First-principles data

formula; symmetry; method; result
C8H10O3; P-1; r2SCAN+rVV10; "average partial charge on carbon by Bader partitioning 0.31 e; average partial charge on hydrogen by Bader partitioning 0.12 e; average partial charge on oxygen by Bader partitioning -1.22 e"
Ca5PdAu2; Pbam, no. 55; r²SCAN; "CIE L* 86; redness (a*) -1; CIELAB b* 8; colour coordinate C* (CIELAB) 8"
SrPdAgSb2; I-4m2, no. 119; r2SCAN+rVV10; "average partial charge on strontium by Bader partitioning 1.43 e; average partial charge on palladium by Bader partitioning -0.54 e; average partial charge on silver by Bader partitioning -0.17 e; average partial charge on antimony by Bader partitioning -0.36 e"
V3WRu2; Cmmm, no. 65; r²SCAN; "nearest-neighbour V–W distance 2.59 angstrom; nearest-neighbour V–Ru distance 2.61 angstrom"
Rb2CaThTe4; P2/m, no. 10; r2SCAN+rVV10; "average Bader volume per Rb atom 30.0 Å³; average Bader volume per Ca atom 15.1 Å³; average Bader volume per Th atom 24.3 Å³; average Bader volume per Te atom 52.7 Å³"
Ca(H2PO4)2·H2O; P-1, no. 2; GW (G0W0 from r2SCAN); "calculated min. direct gap 9.39 eV; quasiparticle residue at the top of the valence band 0.82; quasiparticle residue at the bottom of the conduction band 0.88"
CaIrZnIn; Cmc2_1, no. 36; r²SCAN; formation energy from the elements -0.45 eV per atom
Sc2TiP3; C2/m, no. 12; r²SCAN; "Re εr at 633 nm wavelength 7.8; dielectric loss factor ε″ at 633 nm wavelength 13"
K2PdSe2; Immm, no. 71; r2SCAN with spin–orbit coupling; "energy separation of the spin-split valence bands 0.00 meV; valence-band spin-splitting coefficient α 0.00 eV Å; conduction-band spin splitting 0.00 meV; SOC-induced spin-splitting parameter α (conduction band) 0.00 eV Å"
LaIrSiN; P4/nmm; r²SCAN; "modulus of rigidity 94.3 GPa; E 240 GPa; lateral contraction ratio ν 0.27; ρ 9.35 g/cm³; inverse volume compressibility 174 GPa; universal anisotropy index A^U 0.13"
Cu5PuBr12; C2/m, no. 12; r2SCAN+U+rVV10; "magnetic polarization J 0.18 T; spin polarization P at the Fermi energy 73 %"
SrPdAgZn; R3m, no. 160; r²SCAN; "optical reflectivity R at 450 nm 48 %; optical reflectivity R at 550 nm 60 %; optical reflectivity R at 633 nm 67 %; optical reflectivity R at 650 nm 68 %"
Er2(C2O4)(HPO3)2·4H2O; P-1; r²SCAN; formation energy from the elements -1.81 eV per atom
La6CP2S3; C2/m, no. 12; r2SCAN+rVV10; "mean energy of the filled phosphorus 3p states measured from the Fermi level -2.45 eV; S 3p electron count per atom (filled states) 4.6; mean energy of the filled sulfur 3p states measured from the Fermi level -4.16 eV"
VFeNiPt; I-4m2; r²SCAN; density of states at the Fermi level 0.76 per eV per atom
CsNaSeCl6; P312, no. 149; r2SCAN+rVV10; "electron effective mass in the ab plane 9.2 m0; electron effective mass along [001] 3.6 m0"
Ca2AuN; R3m, no. 160; r²SCAN; "nearest-neighbour Ca–N distance 2.42 angstrom; nearest-neighbour Ca–Au distance 3.11 angstrom"
C22H22N4NiO4; P-1, no. 2; r2SCAN+rVV10; "energy above the ground-state hull 217 meV per atom; E_coh 4.99 eV per atom; ρ 1.50 g/cm³"
Cs3RbCd2Cl8; P-3m1, no. 164; HSE; "calculated min. direct gap 5.52 eV; calculated energy gap including spin-orbit interaction 5.48 eV"
Cd2TeS; P3m1; r2SCAN+rVV10 shifted to the HSE06 gap; "n(0) 2.53; electronic part of the relative permittivity (εel) 6.42; real part of the complex refractive index at 589 nm 2.66; long-wavelength refractive-index anisotropy 0.030; double refraction for 589 nm light 0.147; direct absorption edge (α = 1 μm⁻¹) 0.97 eV"
CaPd2Al; Pmmn, no. 59; r²SCAN; "bare conduction-electron plasma energy Ep 4.90 eV; lowest principal unscreened plasma frequency 2.67 eV; lowest plasmon frequency 6.90 eV; localized surface plasmon resonance quality factor −ε1/ε2 at 633 nm 0.95; total solar absorptance of an opaque surface 33 %; visible light transmittance of a 10 nm film 43 %"
CsGaCl4; Pnma, no. 62; r2SCAN+rVV10; "modulus of the gallium nuclear quadrupole coupling e²Qq/h 3.91 MHz; frequency of the uppermost Ga NQR line 2.07 MHz"
Na4MgIn3; P-4m2, no. 115; r²SCAN; "In 5s electron count per atom (filled states) 1.4; mean energy of the filled indium 5s states measured from the Fermi level -5.33 eV; In 5p electron count per atom (filled states) 2.7; mean energy of the filled indium 5p states measured from the Fermi level -1.80 eV"
LaAu3Al2; Cmcm, no. 63; r²SCAN; "ħω_p 3.36 eV; rms Fermi velocity ⟨v_F²⟩^(1/2) 4.51 ×10⁵ m/s; ρ0 × λ 21.8 ×10⁻¹⁶ Ω m²; min. plasma freq. 2.97 eV; largest principal value of ωp 3.58 eV; resistivity–mean free path product along the best axis 18.8 ×10⁻¹⁶ Ω m²"